First-principles data

ZnSnO$_{2}$ in #99 by PBE+D3(BJ) => calculated smallest valence-to-conduction band gap at the same k-point 1.837 eV
21R-SiC in R3m, -1.6% biaxial strain in the (0001) plane by vdW-DF-C09 => calculated smallest valence-to-conduction band gap at the same k-point 2.902 eV; vs measured: unstrained SiC (cubic, F-43m): smallest direct gap = 6.0 eV (300 K)
ZrSSe in P3m1, -2.4% uniaxial strain along [11-20] by GFN1-xTB (tight binding) (remark: doubtful: it relaxed to a cell whose proportions differ from the given one's by over 8%) => calculated smallest valence-to-conduction band gap at the same k-point 0.269 eV
ordered InGa$_{0.5}$Al$_{0.5}$O$_{3}$ in #146, uniaxial ε_[0001] = +2%, ε$_{⊥}$ = 0 by GW (G0W0@PBEsol) => calculated smallest valence-to-conduction band gap at the same k-point 3.703 eV